formula, symmetry, system, method, remark, result
gas-phase dissociative electron attachment e⁻ + MoOCl(OMe) → MoOCl⁻ + OCH3, -, -, B2GP-PLYP-D3(BJ)//ωB97X-D3(BJ), not checked against measurements; a ground state's spin is unsure, minimum energy thermochemically required for the reaction at 0 K 2.76 eV
clean W(110) vs. a-Si3N4 bearing 4.3 NH2/nm² and 4.3 NH/nm², -, "initial uptake of tricarbonyl(cycloheptatriene)molybdenum after the inhibitor bis(dimethylamino)dimethylsilane (100 Pa; a full layer wherever it stays), precursor supplied at 10 Pa", transition-state theory on r2SCAN+rVV10 (no better than guessing on published processes), "this method missed its lab check on sticking probabilities; first steps on ideal surfaces, not a film's selectivity; one patch of a glass that a learned potential made; the slab has a lower form; this approach missed its lab check on selectivity; uptake on W(110) is rough", log10 of the relative uptake rate on W(110) versus Si3N4 at 150 °C -2.9; log10 of the relative uptake rate on W(110) versus Si3N4 at 250 °C -3.0; log10 of the relative uptake rate on W(110) versus Si3N4 at 350 °C -3.0
Si(111) with every atop Si site capped by one H atom, -, "ordered monolayer of the alkene C6H12 (Si-H* + R-CH=CH2 → Si-CH2CH2R*, R = butyl), grafting density 5.21 molecules/nm², 2 per simulation cell", r2SCAN+rVV10 on rev-vdW-DF2 geometries, this kind of calculation missed its lab check; such changes were mostly too negative, "work function change upon coating (vacuum level shift, no band bending) -0.90 eV"
AlN (aluminum nitride), P6_3mc, "periodically ordered alloy containing 1 Y_Al per 2 Al lattice sites, wurtzite, charge-neutral AlYN2 supercell, space group P3m1, Y occupying entire (0001) planes, uniaxial tension along [0001], other stress components relaxed", r2SCAN, -, volume change at 1% tensile strain 0.2 %; volume change at 2.5% tensile strain 0.7 %; volume change at 5% tensile strain 1.5 %; volume change at 7.5% tensile strain 2.5 %; volume change at 10% tensile strain 3.7 %; volume change at 12.5% tensile strain 5.2 %
reaction Ti(CH3CH(CH2)CH3)Cl3* → Ti(CH3C(CH2)CH3)Cl3* + H* on Al-terminated γ-TiAl(110), -, -, RPBE//rev-vdW-DF2, this method puts whole depositions too far uphill, ΔE of reaction with adsorbates at infinite separation 0.46 eV
monoclinic HfO2(-111) with hydroxyl coverages of 2.3 OH/nm² (terminal) and 2.3 OH/nm² (bridging), -, "reaction (O)2HfCl2* + H2O → (O)2HfCl(OH)* + HCl (co-reactant's ligand exchange; following O-H* + HfCl4 → O-HfCl3* + HCl and then O-H* + O-HfCl3* → (O)2HfCl2* + HCl; the grafted Hf is bonded to two O of the surface), periodic surface cell, 1.31 nm²", r2SCAN+rVV10, the reference surface relaxed to a lower form, "change in zero-point energy on adsorption, before reaction 0.11 eV; zero-point correction to ΔE_rxn, from the separated reactants to the separated products -0.09 eV"
alpha-quartz GeO2, P3121, "B on Ge's site, charge 0, spin 1/2, about C1 symmetry, nucleus: Ge with 4 O at 1.74 Å, 4.43 Å from the atom with the most spin", PBEsol on HSE06 geometries, the isotropic part lacks core polarization, a_iso(⁷³Ge) 1.06 MHz; anisotropic ⁷³Ge hyperfine coupling constant b (A∥ = a + 2b) -0.05 MHz
gas-phase dissociation BH(NMe3) → BH + NMe3, -, -, r2SCAN-D4//ωB97X-D3(BJ), not checked against measurements; a ground state's spin is unsure, bond cleavage energy at 0 K 1.27 eV
an isolated pair of neutral Si and As atoms, -, "lowest electronic state found, relative to the separate atoms", scalar-relativistic LDA, not checked against measurements, potential energy of interaction with the atoms 1.8 Å apart -3.225 eV; potential energy of interaction with the atoms 2 Å apart -4.340 eV
W_Ga-F complex near the a-Al2O3/a-InGaZnO4 interface, -, "in the amorphous InGaZnO4, 0.5 Å away from interface 1", r2SCAN, one site in one model; includes a wider rearrangement of the stack; not checked against measurements, "binding energy relative to interstitial F 6.3 Å into amorphous InGaZnO4, bound positive, Fermi level at the amorphous InGaZnO4 valence band edge -0.32 eV; F dissociation energy to interstitial F 6.3 Å into a-InGaZnO4, EF at mid-gap of a-InGaZnO4 0.46 eV; binding energy relative to interstitial F 6.3 Å into amorphous InGaZnO4, bound positive, Fermi level at the amorphous InGaZnO4 conduction band edge 0.46 eV"
O interstitial in 5:1:3 (In:Ga:Zn) amorphous In-Ga-Zn oxide, -, -, HISS, "a learned potential made the glass; not checked against measurements, and a related check on crystals missed", spread (1σ) of the 0/-2 defect transition level over sites 0.15 eV; standard deviation across defect sites of the 0/-2 thermodynamic transition level measured from the valence band edge 0.16 eV
bare (100) face of TiN, -, "reaction MoCl5 → MoCl5* (between the inhibitors) at a full inhibitor layer of benzotriazole (bound by benzotriazole → C6H4N3* + ½ H2; 5.0 per nm²), less one molecule per cell,, supercell area 1.78 nm², p_gas = 10 Pa", transition-state theory on rev-vdW-DF2//r2SCAN+rVV10, "not checked against measurements; from a constrained structure, not a true saddle; the top may be a constrained point on the way into the layer; with estimated vibrations", log10 of the reverse rate constant in s⁻¹ at 400 °C 2.1
bare (111) face of copper, -, "reaction [C2H3O2]* + Hf(NMe2)4 → NMe2* + [C2H3O2]Hf(NMe2)3* (Hf(NMe2)4 = tetrakis(dimethylamido)hafnium) at a full inhibitor layer of acetic acid (bound by AcOH → C2H3O2* + ½ H2; 6.7 per nm²), less one molecule per cell,, simulation cell cross-section 1.48 nm²", r2SCAN+rVV10, not checked against measurements; the top may be a constrained point on the way into the layer, apparent activation energy relative to the separated reactants -0.32 eV
amorphous In-Zn oxide (In:Zn = 1:1), -, "In atom (bonded to 6 O at 2.11 to 2.35 Å), defect-free, quenched sample 4", HSE06 on r2SCAN geometries, "such values missed their lab check, which had only other elements; a learned potential made the glass", C_Q(¹¹⁵In) -134 MHz
pair of neutral Se and Ba atoms in vacuum, -, "lowest-energy electronic solution found, interaction potential in units of the bare nucleus–nucleus Coulomb energy", scalar-relativistic r2SCAN, not checked against measurements, screening function at r = 0.3 Å 0.120; screening function at r = 0.35 Å 0.0955; screening function at r = 0.4 Å 0.0751; screening function at r = 0.45 Å 0.0597; screening function at r = 0.5 Å 0.0486; screening function at r = 0.6 Å 0.0335
dissociative electron attachment to gas-phase CHCl yielding Cl⁻ and CH, -, -, CCSD(T)//ωB97X-D3(BJ), not checked against measurements; a ground state's spin is unsure; spin-contaminated, minimum energy thermochemically required for the reaction at 0 K 0.42 eV
"amorphous multicomponent oxide with In, Ga and Zn cations in a mole ratio of 2:1:2", -, "Ga atom (bonded to 5 O at 1.83 to 2.20 Å), defect-free quenched configuration #2", r2SCAN with semicore states, such values missed their lab check; a learned potential made the glass, quadrupole interaction constant C_Q of the ⁷¹Ga nucleus -33.8 MHz
H_i near the SiO2/Si-strained Si0.5Ge0.5(001) interface, -, "2.1 Å into the Si0.5Ge0.5 from interface 1, bonded to 2 Si at charge +1, bonded to 1 Si at charge -1, Fermi level at the VBM of Si0.5Ge0.5, against H2 molecules", r2SCAN, one site in one model; not checked against measurements, ΔHf (q = +1) 1.13 eV
InN, P63mc, "inversion domain boundary of the type IDB* on (10-10), under 2% compressive biaxial strain in the plane", r2SCAN, -, dilatation normal to the fault plane 0.067 Å
gas-phase silylation Ni(CH2CHCH2)Cp + SiH4 → Ni(SiH3)Cp + CH3CHCH2, -, -, transition-state theory with Eckart tunneling on r2SCAN-D4//ωB97X-D3(BJ), "not checked against measurements; part of the path wasn't followed, so the barrier may be higher; needs a change of spin, so may be far slower", log10(k∞/cm³ molecule⁻¹ s⁻¹) at 100 °C on the singlet surface -21.9; log10(k∞/cm³ molecule⁻¹ s⁻¹) at 200 °C on the singlet surface -19.9; log10(k∞/cm³ molecule⁻¹ s⁻¹) at 300 °C on the singlet surface -18.6; log10(k∞/cm³ molecule⁻¹ s⁻¹) at 400 °C on the singlet surface -17.7
InGaZnO4 (indium gallium zinc oxide), P2/m, "tungsten substituting for gallium (WGa), ordered cations, spin moment of 0 μB in the +3 charge state and 1 μB in the +2 charge state", r2SCAN, "from an extrapolated curve; such barriers missed their lab check, and real ones can be far lower", "height of the crossing point above the initial-state minimum in the configuration coordinate diagram, electron capture at q = +3 0.09 eV; Marcus barrier for conduction-band electron capture by the +3 charge state 0.09 eV; Marcus barrier for valence-band hole capture by the +2 charge state 0.08 eV"
electron-impact ion-pair formation from gas-phase SnCl3(OH) yielding SnCl3⁺ and OH⁻, -, -, B2GP-PLYP-D3(BJ)//ωB97X-D3(BJ), not checked against measurements, minimum energy thermochemically required for the reaction at 0 K 10.51 eV
the gas-phase dissociation EtPO3H2⁺ → CH3CH2PO2OH⁺ (rearranged) + H, -, parent molecule: ethylphosphonic acid, ωB97M-V//ωB97X-D3(BJ), not checked against measurements, reaction energy for dissociation at 0 K 2.17 eV
F⁻ + WHF3⁺ ion-pair channel of gas-phase WHF4 under electron impact, -, -, CCSD(T)//ωB97X-D3(BJ), not checked against measurements, minimum energy thermochemically required for the reaction at 0 K 10.20 eV
O(2×1)/Mo(110) with threefold-hollow adsorption at θ_O = 0.5, -, "C atom (bonded to 4 C) of intact adsorbed tBuCOOH, θ = 0.89 nm⁻²", RPBE ΔSCF on r2SCAN+rVV10 geometries, not checked against measurements; the hole is probably overscreened in this small cell, "core-level C 1s binding-energy shift (relative to C bonded to 4 C in gaseous tBuCOOH, after adding the adsorbate-free surface's work function) -0.43 eV"
one W atom on a perfect InSe monolayer without a substrate, -, at the first-order saddle point of the penetration path, r2SCAN+rVV10, -, E_def(sheet) 0.28 eV
wurtzite-phase GaN, -, "(0001) layer under equibiaxial strain of +2%, domain-wall-free polarity inversion through the h-BN-like layered structure", PBEsol, the same calculation in r2SCAN+rVV10 missed its lab check; real films switch at far lower fields, "ideal coercive field from the steepest point of the switching energy profile, forward 37.5 MV/cm; intrinsic coercive field from the maximum slope of the switching path, backward 37.5 MV/cm"
adsorbate-free W (110) facet, -, "O atom (bonded to C, and to 2 W of the surface) of intact adsorbed EtCOOH, θ = 0.88 nm⁻²", r2SCAN ΔSCF on r2SCAN+rVV10 geometries, not checked against measurements, "core-level O 1s binding-energy shift (relative to O bonded to C in gaseous EtCOOH, after adding the adsorbate-free surface's work function) -1.59 eV; initial-state part of the O 1s shift (relative to O bonded to C in gaseous EtCOOH, after adding the adsorbate-free surface's work function) 2.47 eV; final-state (screening) part of the O 1s shift (relative to O bonded to C in gaseous EtCOOH, after adding the adsorbate-free surface's work function) -4.06 eV"
an adlayer of NH on Si-terminated TaSi2(10-12), -, 1.53 nm² cell, r2SCAN+rVV10//rev-vdW-DF2, not checked against measurements; the surface itself rearranges, "average formation energy per adsorbed species at 17.7 per square nanometre, relative to NH3 and H2 in the gas phase -0.31 eV"
dissociation of adsorbed Ir(CO) into adsorbed Ir and adsorbed CO on the mixed Al/Ir-terminated IrAl(110) surface, -, -, optB88-vdW//rev-vdW-DF2, the same calculation in rev-vdW-DF2 missed its lab check, forward activation barrier from the adsorbed reactant 0.73 eV
cyclo[C(CHCH)CHCHCHCHCH]* + O* → cyclo[C(CHCH)CCHCHCHCH]* + OH* on Ru(10-15), -, -, rev-vdW-DF2, not checked against measurements, ΔE of reaction with adsorbates at infinite separation 0.29 eV
PbTaSe2, P-6m2, r2SCAN structure, r2SCAN with spin–orbit coupling + Boltzmann transport with a constant mean free path, the same calculation in r2SCAN missed its lab check; the lattice has imaginary phonons at 295 K in one or more functionals; so anisotropic that a polycrystal's value can lie far from the mean, 1/(e·abs(mean RH)) at 295 K 1.25 ×10²² cm⁻³; Hall mobility at 295 K divided by the mean free path in nm 2.40 cm²/Vs